{"compound": "rhombohedral Mg2Zn3S3Te2", "space_group": "R3m, #160", "system": "(11-20)-oriented surface, slab thickness = 4.1 Å", "method": "MS1", "ionization potential [eV]": 6.09}
{"compound": "monoclinic Ga2SeS", "space_group": "Cm, #8", "method": "r2SCAN+D3(BJ)", "formation energy [eV/atom]": -0.75}
{"compound": "rhombohedral Sr2CaAl9", "space_group": "R-3m, #166", "system": "Y substitutional on Sr, site fraction 1/8", "method": "WC", "density of states within about 0.4 eV of the Fermi level [states/eV per atom]": 0.422}
{"compound": "tetragonal IrRh2Pt", "space_group": "P4/mmm, #123", "system": "(110)-oriented surface, slab thickness = 7.6 Å", "method": "PBEsol", "work function [eV]": 5.49}
{"compound": "Hg", "space_group": "P63/mmc", "system": "Cd substituting for Hg (site 1 of 2), 25% Cd", "method": "r²SCAN", "remark": "doubtful", "lattice constant a [Å]": 3.243, "mean distance from the doped site to its 12 nearest neighbours [Å]": 3.248, "change in volume per atom [%]": -11.22}
{"compound": "rhombohedral Pd2Te3", "space_group": "R-3m, #166", "system": "neutral Te vacancy (6-fold site), 35-atom simulation cell", "method": "mBEEF", "density of states within about 0.4 eV of the Fermi level [states/eV per atom]": 0.547}
{"compound": "Ti2TaGe2", "space_group": "P4/mbm", "system": "(100) surface, 10.2 Å film", "method": "r²SCAN", "work function [eV]": 4.20}
{"compound": "LaIrSn3", "space_group": "I4mm", "system": "(100) surface, 9.5 Å film", "method": "HSE06", "remark": "doubtful: it includes the strain energy of another functional's geometry", "surface energy [J/m2]": 0.83}
{"compound": "hexagonal MoNi7", "space_group": "P-6m2, #187", "system": "neutral Ni vacancy (site 1 of 3), Mo-rich limit, 24-atom supercell", "method": "PBEsol", "formation energy [eV]": 1.56}
{"compound": "tetragonal Nb5As4", "space_group": "I4/m, #87", "system": "Ta substitutional on Nb (12-fold site), site fraction 1/15", "method": "PBEsol+DMFT", "largest lasting moment of a d shell in the paramagnet [μB]": 0.091, "largest instantaneous moment of a d shell [μB]": 1.720}
{"compound": "tetragonal Hf2As", "space_group": "I4/mmm, #139", "method": "SG4", "density of states within about 0.4 eV of the Fermi level [states/eV per atom]": 0.544}
{"compound": "hexagonal CaCo6Sb4", "space_group": "P-6m2, #187", "system": "neutral Co vacancy (10-fold site), 33-atom simulation cell", "method": "PBEsol", "density of states within about 0.4 eV of the Fermi level [states/eV per atom]": 0.834, "spin polarisation near the Fermi level [%]": -3.33, "net spin moment of the cell [μB]": 1.472, "largest spin moment on one atom [μB]": 0.280}
{"compound": "Be2ZnTe3", "space_group": "Cc", "method": "r²SCAN", "volume [Å³/atom]": 24.5}
{"compound": "Fe5Pt4Ni4", "space_group": "P-1", "method": "PBEsol", "density of states within about 0.4 eV of the Fermi level [states/eV per atom]": 1.072, "spin polarisation near the Fermi level [%]": -41.21, "largest spin moment on one atom [μB]": 2.821}
{"compound": "C15 NbCo2", "space_group": "Fd-3m", "system": "Sb substituting for Co, 6.25% Sb", "method": "HSE06", "density of states within about 0.4 eV of the Fermi level [states/eV per atom]": 0.734}
{"compound": "orthorhombic CaMg2Ir", "space_group": "Cmcm, #63", "system": "(100)-oriented surface, slab thickness = 10.6 Å", "method": "HSE06", "computed band gap [eV]": 0.00}
{"compound": "rhombohedral ScNi2AsO6", "space_group": "R3, #146", "system": "Ti substitutional on Sc, site fraction 1/4", "method": "PBEsol", "computed widest gap near the Fermi level [eV]": 0.986, "computed gap between filled and empty levels [eV]": 0.000}
{"compound": "tetragonal Cs2LaRuO6", "space_group": "I4/mmm, #139", "method": "PBEsol+DMFT", "largest lasting moment of a d shell in the paramagnet [μB]": 0.518, "largest instantaneous moment of a d shell [μB]": 1.763, "mass enhancement of the quasiparticles": 1.278}
{"compound": "3R-Lu2CCl2", "method": "r2SCAN+D3(BJ)", "electron effective mass [m_e]": 0.50}
{"compound": "BiSbSe2Te", "space_group": "R3m", "method": "HSEsol", "computed widest gap near the Fermi level [eV]": 0.881, "computed gap between filled and empty levels [eV]": 0.881, "lab value": "BiSbSe2Te (phase not stated): band gap = 0.3 eV (single crystal, approximate, bulk gap of topological insulator)"}
{"compound": "monoclinic WReS3Se", "space_group": "Cm, #8", "method": "HISS+SOC", "density of states within about 0.2 eV of the Fermi level [states/eV per atom]": 0.310}
{"compound": "monoclinic Ru2Ir3Co2", "space_group": "C2/m, #12", "system": "(100)-oriented surface, slab thickness = 13.0 Å", "method": "PBEsol+DMFT", "largest lasting moment of a d shell in the paramagnet [μB]": 1.144, "largest instantaneous moment of a d shell [μB]": 1.770, "mass enhancement of the quasiparticles": 1.764}
{"compound": "2H delafossite copper aluminum dioxide", "system": "Na substitutional on Cu, 25% Na substitution", "method": "DD-RSH-CAM", "computed widest gap near the Fermi level [eV]": 4.542, "computed gap between filled and empty levels [eV]": 4.542}
{"compound": "orthorhombic TiV2C", "space_group": "Cmcm, #63", "system": "(010)-oriented surface, slab thickness = 4.3 Å", "method": "r²SCAN", "density of states within about 0.2 eV of the Fermi level [states/eV per atom]": 1.069}